{"formula": "VHfTaO6", "sg": "P42nm", "case": "(100) surface, 9.5 Å film", "xc": "HSE06", "surface energy [J/m2]": 1.24}
{"formula": "Br₂ClIn", "sg": "C2", "xc": "PET-OMAD-S+D3(BJ) (machine-learned potential)", "volume [Å³/atom]": 27.7}